- NiCrO4 in Cmcm: r2SCAN+U+rVV10 net moment 0.00 μB/atom
- Na6Th7GeF30 in R-3: DFT (r2SCAN) net moment 0.00 μB/atom
- Co18Au20Ge3 in P-3, #147: DFT (r2SCAN) (remark: the magnetic order is undecided) net moment 0.79 μB/atom
- LuPaO4 in R-3m, #166: hybrid DFT (HSE06) net moment 0.00 μB/atom
- CaMgTiO4 in Pnma: DFT (r2SCAN) net moment 0.00 μB/atom
- PdTi4Te8 in P-3m1, #164: DFT (r2SCAN) (remark: the magnetic order is undecided) net moment 0.00 μB/atom
- Sn3WO6 in R3, #146: rev-vdW-DF2 net moment 0.00 μB/atom
- Rb8Zn11GeS16 in C2, #5: DFT (r2SCAN) net moment 0.00 μB/atom
- Ti2TaOs2Ag2 in I4/mmm: DFT (r2SCAN) (remark: the magnetic order is undecided) net moment 0.09 μB/atom
- Ti3Pd2AuBN2 in P3m1: DFT (r2SCAN) net moment 0.00 μB/atom
- SiAsH in P3m1, #156: DFT (r2SCAN) net moment 0.00 μB/atom
- Ta6SnTe in Cmcm: DFT (r2SCAN) net moment 0.00 μB/atom
- Ce2Hf5N9 in C2/m, #12: DFT (r2SCAN) (remark: the magnetic order is undecided) net moment 0.00 μB/atom
- Li3V4O12 in P-1: r2SCAN+rVV10 net moment 0.00 μB/atom
- Ga3AlO6 in Pna21, #33: DFT (r2SCAN) net moment 0.00 μB/atom
- β-germanium(IV) selenide: HSE06+D3 net moment 0.00 μB/atom
- K2Li3MnO4 in I41/acd: r2SCAN+U net moment 0.00 μB/atom
- Fe4Co in I4/mmm, #139: DFT (r2SCAN) net moment 2.48 μB/atom
- Lu12BiTa3O28 in P2, #3: r2SCANh net moment 0.00 μB/atom
- Zn3Al in P63/mmc: r2SCAN+rVV10 net moment 0.00 μB/atom
- NdTa3O9 in P21/m, #11: DFT (r2SCAN) (remark: 4f moments left out) net moment 0.00 μB/atom
- CdPt3O6 in Cmmm, #65: DFT (r2SCAN) net moment 0.00 μB/atom
- AlSF in P3m1, #156: DFT (r2SCAN) net moment 0.00 μB/atom
- W2Tc6ZnSi15 in I4mm, #107: DFT (r2SCAN) net moment 0.00 μB/atom
- Ti9Au2Si2C4N2 in R-3m: DFT (r2SCAN) net moment 0.00 μB/atom
- Ca5Tc6O24 in C2, #5: DFT (r2SCAN) (remark: the magnetic order is undecided) net moment 0.06 μB/atom
- spinel CdAl2O4 in Fd-3m: r2SCAN+rVV10 net moment 0.00 μB/atom
- Ta6NbPdSe in P4/nmm, #129: rev-vdW-DF2 net moment 0.00 μB/atom
- Hf3Ti3Os8Sn2 in Pm-3m, #221: r2SCAN+rVV10 net moment 0.00 μB/atom
- Tl2CdSiS4 in I-42m, #121: DFT (r2SCAN) net moment 0.00 μB/atom
- ferropseudobrookite (ferrous dititanate): DFT (r2SCAN) net moment 0.00 μB/atom
- Sc2Au2InSn in P-4m2: DFT (r2SCAN) net moment 0.00 μB/atom